Q: What does DFT (r2SCAN) give for the (001) surface of Pd3Se4 (space group C2/m) (11.1 Å film)?
A: The mean distance to the nearest neighbour is 2.474 Å, the distance between the film's outermost nuclei is 10.40 Å and the shortest distance between two atoms is 2.415 Å.

Q: What does hybrid DFT (HSE06) give for a (110)-oriented surface of Au3Sn2Bi2 (space group C2/m, no. 12) (4.0 Å slab)?
A: The calculated band gap is 0.0 eV.

Task: estimate the DD-r2SCANH result for Te(i)^{×} in ordered BeZnS1.6Te0.4 (space group Cm, no. 8) (simulation box of 40 atoms).
Answer: calculated widest gap near the Fermi level 2.175 eV and calculated gap between filled and empty levels 2.175 eV

Q: What does DFT (r2SCAN) give for Sb substituting for Si (site 2 of 2) in MgBeSi2P4 (space group I-4) (1 in 10)?
A: The lattice constant a is 5.404 Å, the lattice constant c is 10.47 Å, the mean distance from the doped site to its 4 nearest neighbours is 2.592 Å and the change in volume per atom is 2.103 %.

Task: estimate the DFT (PBEsol) result for ordered Cd0.4Zn0.6Te0.2S0.2Se0.6 (space group Pm, no. 6).
Answer: volume 25 Å³/atom

Task: estimate the DFT-LDA result for Co(Pt)^{×} in CoPtGe2 (space group P2_1/m, no. 11) (simulation box of 32 atoms).
Answer: density of states within about 0.4 eV of the Fermi level 0.399 states/eV per atom

Q: What does DFT (r2SCAN) give for NbMoAl6 (space group C2/m, no. 12)?
A: The lattice constant a is 9.227 Å, the lattice constant b is 3.888 Å, the lattice constant c is 7.494 Å, the density is 4.741 g/cm³, the mean distance to the nearest neighbour is 2.685 Å and the β of the conventional cell is 114.0 °.

Task: estimate the HSEsol result for a (100)-oriented surface of YbCuAs2 (space group P4/nmm, no. 129) (9.7 Å slab).
Answer: work function 4.5 eV

Q: What does DFT-LDA give for a (110)-oriented surface of MnIr4 (space group I4/m, no. 87) (12.7 Å slab) (remark: not the ground state)?
A: The work function is 5.5 eV.

Task: estimate the DFT (PBEsol) result for Bi(Ni) in L12 Ni3Fe (space group Pm-3m, no. 221) (1 of 24 replaced).
Answer: density of states within about 0.4 eV of the Fermi level 0.956 states/eV per atom, spin polarisation near the Fermi level -61.16 % and largest spin moment on one atom 2.861 μB

Task: estimate the AM05 result for Hg substituting for Au in Pd2AuZn (space group P4/mmm) (1 in 8).
Answer: density of states within about 0.4 eV of the Fermi level 0.272 states/eV per atom

Task: estimate the DFT-LDA result for As substituting for S (site 3 of 3) in a sheet of In2S3 (1 in 12) (remark: doubtful).
Answer: ionization energy 6.0 eV

Q: What does hybrid DFT (HSE06) give for Mg2ZrRh (space group I4/mmm, no. 139)?
A: The calculated band gap is 0.0 eV.

Q: What does hybrid DFT (HSE06) give for Hg(Zn) (site 3 of 3) in CaZn7O8 (space group P3m1, no. 156) (dopant: Hg, 14.3%)?
A: The calculated widest gap near the Fermi level is 1.821 eV and the calculated gap between filled and empty levels is 1.821 eV.

Q: What does DFT-LDA give for Sc2ZrO (space group P6_3/mmc, no. 194)?
A: The density of states within about 0.2 eV of the Fermi level is 0.810 states/eV per atom.

Task: estimate the HSE12 result for the (11-20) surface of Ti4AlSiC2 (space group P-6m2) (6.1 Å film).
Answer: density of states within about 0.2 eV of the Fermi level 0.347 states/eV per atom